{"compound": "orthorhombic TaWIrCo5", "space_group": "Amm2, No. 38", "method": "HSE06", "θD^el [K]": 481.2}
{"compound": "hexagonal Sr2Zn2GeSn", "space_group": "P-6m2, No. 187", "method": "PBEsol", "cell parameter a [angstrom]": 4.450, "c [angstrom]": 8.939, "D_calc [g/cc]": 5.386, "mean nearest-neighbor separation [angstrom]": 2.831}